Computed values

Mn2GaGe [Fm-3m]
functional: PET-OMat-S (machine-learned potential)
remark: without LO-TO splitting
ω_max(Γ): 228 1/cm